Computed values

crystal  space group  method  result
monoclinic CsSc2Cl7  No. 11  r2SCAN+rVV10 shifted to the HSE06 gap  refractive index at 589 nm for light polarized at 31° to a 1.77; nb(589 nm) 1.84; refractive index n for 589 nm light polarised at 31° to the c axis 1.85
monoclinic RbThS2F  No. 11  r2SCAN+rVV10 shifted to the HSE06 gap  refractive index along the a axis at 589 nm 1.92; refractive index at 589 nm normal to the ab plane 2.07; nb(589 nm) 2.22
monoclinic C8H8Br4  No. 14  r2SCAN+rVV10 shifted to the HSE06 gap  nb(589 nm) 1.80; refractive index n for 589 nm light polarised at 14° to the c axis 1.82; refractive index at 589 nm for light polarized at 52° to a 1.99
hexagonal RbPbAs  No. 186  r2SCAN+rVV10 shifted to the HSE06 gap  refractive index at 589 nm (E ⊥ c) 4.15; real part of the refractive index for E ∥ c at 589 nm 2.95
Y3RuO6  R-3  r2SCAN shifted to the HSE06 gap  refractive index at 589 nm (E ⊥ c) 2.29; real part of the refractive index for E ∥ c at 589 nm 2.14
rhombohedral YInSe3  No. 160  r2SCAN+rVV10 shifted to the HSE06 gap  refractive index at 589 nm (E ⊥ c) 2.83; real part of the refractive index for E ∥ c at 589 nm 3.03
triclinic Sr2B5O9(OH)·H2O  No. 1  r2SCAN shifted to the HSE06 gap  refractive index n for 589 nm light polarised at 45° to the c axis 1.60; refractive index n for 589 nm light polarised at 46° to the c axis 1.61; refractive index at 589 nm in a direction 4° from the b axis 1.63
triclinic Ru(HF2)F4  No. 2  r2SCAN+rVV10 shifted to the HSE06 gap  refractive index at 589 nm for light polarized at 34° to a 1.63; refractive index at 589 nm in a direction 29° from the b axis 1.87; refractive index n for 589 nm light polarised at 24° to the c axis 1.92